Calculated properties

According to HSE06, a Ti substitutional on Hf neighboring an In substitutional on Hf in m-HfO2 (charge 0, spin 1/2, about C1 symmetry, nucleus: Hf with 7 O at 2.03 to 2.24 Å, 3.94 Å from the atom with the most spin) (remark: hardly checked against measurements for such a metal; a lower, rearranged state exists; the isotropic part lacks core polarization) has a ¹⁷⁷Hf Fermi contact hyperfine interaction of -1.95 MHz and a ¹⁷⁷Hf anisotropic hyperfine parameter b (A∥ = a + 2b) of -0.04 MHz.